Simulation summary

amorphous zirconium lanthanum oxynitride (La/(Zr+La) = 0.05, N/(N+O) = 0.2)
functional: DFT (r2SCAN)
remark: a learned potential made the glass
low-frequency dielectric constant: 24.9

a-Ta0.5Bi0.3Ba0.2O1.9
functional: r2SCAN with HSE06's shift
remark: a learned potential made the glass
calculated Tauc gap energy E_T: 4.15 eV
index of refraction at 633 nm: 2.109

a-Hf0.57Ti0.43O2
functional: r2SCAN+rVV10
remark: a learned potential made the glass
dens.: 7.205 g/cc
E: 130 GPa
average coordination number of the cations: 6.08
average distance between bonded atoms: 2.042 Å
per-atom formation energy: -3.54 eV/atom

a-Zn0.55Si0.28Sn0.17O1.45
functional: DFT (r2SCAN)
remark: a learned potential made the glass
low-frequency dielectric constant: 10.8

a-Si0.7Al0.15P0.15O2
functional: r2SCAN+rVV10
remark: a learned potential made the glass
dens.: 2.244 g/cc
E: 64.8 GPa
average coordination number of the cations: 4.03
average distance between bonded atoms: 1.626 Å
per-atom formation energy: -2.89 eV/atom

a-Ge0.18Te0.52S0.3
functional: DFT (r2SCAN)
remark: a learned potential made the glass
low-frequency dielectric constant: 17.4

amorphous Si43Y26Al24B7 oxynitride with 20% N
functional: DFT (r2SCAN)
remark: a learned potential made the glass
low-frequency dielectric constant: 9.36

amorphous Ge32Sb14Si14S40
functional: a learned potential
dens.: 3.354 g/cc
number of atoms per unit volume: 35.41 atoms/nm³
average coordination number Z: 3.095

a-Si0.69Y0.17P0.14O1.985
functional: DFT (r2SCAN)
remark: a learned potential made the glass
low-frequency dielectric constant: 5.61

amorphous Ga27Zn27Ge26W20 oxide
functional: r2SCAN with HSE06's shift
remark: a learned potential made the glass
calculated Tauc gap energy E_T: 4.04 eV
index of refraction at 633 nm: 1.890

amorphous Sb51Te49
functional: r2SCAN with HSE06's shift
remark: a learned potential made the glass; this method failed a lab check: Tauc gap, between like materials
calculated Tauc gap energy E_T: 0.545 eV

amorphous Hf53Ti47 oxide
functional: r2SCAN+rVV10
remark: a learned potential made the glass
dens.: 7.041 g/cc
E: 142 GPa
average coordination number of the cations: 6.14
average distance between bonded atoms: 2.037 Å
per-atom formation energy: -3.53 eV/atom

amorphous As26Ge18Se56
functional: DFT (r2SCAN)
remark: a learned potential made the glass
low-frequency dielectric constant: 11.8

a-Si0.5Al0.39Y0.11O1.75
functional: DFT (r2SCAN)
remark: a learned potential made the glass
low-frequency dielectric constant: 6.79

a-H-N-C-Si (20 at.% N, 15 at.% C and 15 at.% Si, balance H, mass density 2.302 g cm⁻³)
functional: r2SCAN with HSE06's shift
remark: a learned potential made the glass; this method failed a lab check: refractive index
index of refraction at 633 nm: 1.929

a-As–Te–Se (30 at.% As, 20 at.% Te and 50 at.% Se)
functional: r2SCAN+rVV10
remark: a learned potential made the glass
dens.: 4.723 g/cc
E: 16.1 GPa
average atomic coordination: 2.34
average distance between bonded atoms: 2.496 Å
per-atom formation energy: 0.00759 eV/atom

a-Si0.58Na0.22Al0.2O1.57
functional: r2SCAN+rVV10
remark: a learned potential made the glass
dens.: 2.387 g/cc
E: 62.6 GPa
average coordination number of the cations: 4.29
average distance between bonded atoms: 1.874 Å
per-atom formation energy: -2.92 eV/atom

a-Si0.5B0.36Al0.07P0.07O1.82
functional: DFT (r2SCAN)
remark: a learned potential made the glass
low-frequency dielectric constant: 3.97

a-P–Te–Se (10 at.% P, 40 at.% Te and 50 at.% Se)
functional: r2SCAN with HSE06's shift
remark: a learned potential made the glass; this method failed a lab check: Tauc gap, between like materials
calculated Tauc gap energy E_T: 0.876 eV

a-Ge0.37Se0.63
functional: DFT (r2SCAN)
remark: a learned potential made the glass
low-frequency dielectric constant: 11.0

a-B0.65Mg0.27Al0.08O1.365
functional: r2SCAN with HSE06's shift
remark: a learned potential made the glass
calculated Tauc gap energy E_T: 6.99 eV
index of refraction at 633 nm: 1.573

a-Hf0.4Ta0.29Nb0.16Zr0.15O2.225
functional: r2SCAN with HSE06's shift
remark: a learned potential made the glass
calculated Tauc gap energy E_T: 4.59 eV
index of refraction at 633 nm: 2.107

a-B-Si-H (29 at.% Si and 5 at.% H, balance B, mass density 2.212 g cm⁻³)
functional: r2SCAN+rVV10
remark: a learned potential made the glass
E: 173 GPa
average atomic coordination: 5.24
average distance between bonded atoms: 1.933 Å
per-atom formation energy: 0.259 eV/atom
scalar pressure: -3.7 GPa

a-Ge0.35As0.25S0.4
functional: hybrid DFT (HSE06)
remark: a learned potential made the glass
calculated E_g (without band tails): 1.97 eV